Computed values

Task: estimate the PBEsol result for Ba$_3$Cu$_6$Ge$_2$Si (space group C2/m) (C2/m site ordering, fraction of unlike pairs = 56%).
Answer: atomic volume 21 Å³/atom